Simulation summary

formula & space group & functional & remark & result \\
\hline
β-HgS(110) & - & r2SCAN & - & surface energy 0.24 J/m² \\
bismuth copper selenide (BiCuSe) & Pnma & r2SCAN+rVV10 & with most of the surface rearranged & equilibrium crystal shape (ECS) elongation 1.15; flatness of the Wulff construction 1; surface area fraction of the dominant form on the equilibrium crystal shape 23 %; ⟨γ⟩_Wulff 0.46 J/m²; E$_{f}$ of a 5 nm nanoparticle -0.017 eV/atom; particle sphericity from the Wulff construction 0.96 \\